Computed values

At the r2SCAN+rVV10 level, amorphous Sb48Se52 (remark: a learned potential made the glass) shows a density of 5.35 g/cm³.